Computed values

Calculations on SiH3CH3 adsorbed on (112)-oriented, Si-terminated tetragonal WSi2 after prior adsorption of 8.0 Cl atoms/nm² (lateral cell area: 1.24 nm²) with optB88-vdW//rev-vdW-DF2 (remark: the same calculation in rev-vdW-DF2 missed its lab check on clean surfaces; the surface itself rearranges; the layer rearranges into a lower form than its reference; may include a further rebuilding of the surface) yield an energy of adsorption (negative = exothermic) of -0.38 eV and a shift in adsorption energy vs. the clean surface (positive if weaker) of 0.00 eV. Calculations on a Cl atom (in Cl4Mo; bonded to Mo; Cl-Mo 2.31 Å) of the adsorbed product of the step MoCl5 → MoCl4* + Cl* on bare Au(111) (coverage 0.86 per nm²) with r²SCAN on r²SCAN+rVV10 geometries (remark: the real surface's full reconstruction is left out; the product may have lower forms) yield a ground-state Bader charge of Cl of -0.47 e, a final-state Bader charge of Cl, including the core-hole charge of 0.03 e and a screening electrons gained by the adsorbate with the core hole (Bader count, which overstates charge transfer) of 0.73. Calculations on a vacancy of O next to a vacancy of O in alpha-quartz SiO2 [P3221] (net spin 1 μB at charge +1 and 0 μB at charge 0, in a metastable form at charge +1) with HISS (remark: one charge is never the lowest (negative U); such values missed their lab check) yield a relaxation energy in charge state +1, from the equilibrium geometry of charge state 0 of 1.84 eV, a S (q = +1, from the q = 0 geometry) of 38, an effective phonon energy ħΩ in charge state +1, along the +1/0 configuration coordinate of 42 meV, a relaxation energy in charge state 0, from the equilibrium geometry of charge state +1 of 2.39 eV, a S (q = 0, from the q = +1 geometry) of 37 and an effective phonon energy ħΩ in charge state 0, along the +1/0 configuration coordinate of 60 meV. With DD-RSH-CAM, we obtain for Mn on Zr's site in HfZrO4 [P21] (an ordered alloy) a Mn–O nearest-neighbour bond length for charge +1 of 1.86 Å, a Δr(Mn) from the lattice site, q = +1 of 0.42 Å, a Mn–O nearest-neighbour bond length for charge 0 of 1.86 Å, a Δr(Mn) from the lattice site, q = 0 of 0.31 Å, a Mn–O nearest-neighbour bond length for charge -1 of 1.92 Å and a Δr(Mn) from the lattice site, q = -1 of 0.24 Å.